First-principles data

Formula; Symmetry; experiment; Theory; Remark; Result
Mn2As; Pnma; Mn2As (P4/nmm): ordered moment = 3.7 μB (for Mn, site I, neutron diffraction); DFT (r2SCAN); the magnetic order is undecided; "maximum magnetic moment on an individual atom 4.02 μB; saturation magnetization 0.24 T; magnitude of the spin polarization at the Fermi level 44 %; ferromagnetic stabilization energy relative to the lowest competing magnetic order -141 meV per magnetic atom"
Mn3O3(AsO4); Cm; -; DFT (r2SCAN); -; "maximum magnetic moment on an individual atom 3.43 μB; saturation magnetization 1.07 T; magnitude of the spin polarization at the Fermi level 100 %; ferromagnetic stabilization energy relative to the lowest competing magnetic order 4.1 meV per magnetic atom"
MnAl2Te4; I-42m; -; hybrid DFT (HSE06); -; "maximum magnetic moment on an individual atom 4.51 μB; saturation magnetization 0.00 T; ferromagnetic stabilization energy relative to the lowest competing magnetic order -3 meV per magnetic atom"
Rb5Mn2O8(O2)2; P2_1/m; -; DFT (r2SCAN); -; "maximum magnetic moment on an individual atom 0.74 μB; saturation magnetization 0.00 T; ferromagnetic stabilization energy relative to the lowest competing magnetic order -3 meV per magnetic atom"